First-principles data

[r2SCANh] MnFeNbO6 [R3]: E_form = -2.21 eV/atom